Calculated properties

Li₃AmAs₂ (P3̄m1, trigonal) by HSE -> theoretical band gap E_g 0.00 eV
Ba₅Ge₃F (I4/mcm, tetragonal) by HSE -> theoretical band gap E_g 0.00 eV
LaRhZnIn₃ (Pmma, orthorhombic) by r²SCAN -> theoretical band gap E_g 0.00 eV
Cs3Pb2Cl7 (I4/mmm) by HSE -> theoretical band gap E_g 3.10 eV
CuPdOSe (P4/nmm, tetragonal) by HSE -> theoretical band gap E_g 0.00 eV
MgCoSiO₄ olivine by HSE -> theoretical band gap E_g 4.55 eV
CsEr₅S₈ (C2/m, monoclinic) by HSE (remark: 4f levels left out) -> theoretical band gap E_g 3.01 eV
Ce(CO₃)F (P6̄2c, hexagonal) by HSE -> theoretical band gap E_g 4.63 eV
Ti₃MoAl₂ (P3̄m1, trigonal) by r²SCAN -> theoretical band gap E_g 0.00 eV
EuMg(CO₃)₂ (R3̄, rhombohedral) by HSE -> theoretical band gap E_g 3.33 eV
CsRb₂Bi₂Br₉ (P3̄m1, trigonal) by HSE -> theoretical band gap E_g 3.10 eV
PdS₆I₂ (P1̄, triclinic) by HSE -> theoretical band gap E_g 1.56 eV
MgZrO3 (R3c) by HSE -> theoretical band gap E_g 6.46 eV
NaMnScF6 (P42nm) by HSE -> theoretical band gap E_g 5.87 eV
Sr₃Co₂TaO₉ (C2, monoclinic) by HSE -> theoretical band gap E_g 1.24 eV
C₂H₄LiO₅P (P2₁/c, monoclinic) by HSE -> theoretical band gap E_g 7.03 eV
ZnIn₂Te₃S (P1, triclinic) by HSE -> theoretical band gap E_g 1.70 eV
Sr2ZnPoO6 (C2/m) by HSE -> theoretical band gap E_g 1.62 eV
Nd₃DyS₆ (R3̄, rhombohedral) by HSE (remark: 4f levels left out) -> theoretical band gap E_g 3.53 eV
Ba₂Bi₂Si₄O₁₃ (C2/c, monoclinic) by HSE -> theoretical band gap E_g 5.23 eV
C12H16O3 (P21) by r²SCAN+rVV10 -> theoretical band gap E_g 4.04 eV
Ti2Ir2BiSb (Pm) by HSE -> theoretical band gap E_g 1.64 eV
LiGdOSe (P4/nmm, tetragonal) by HSE -> theoretical band gap E_g 3.54 eV
AuInZrTe₃ (P2₁/m, monoclinic) by HSE -> theoretical band gap E_g 0.25 eV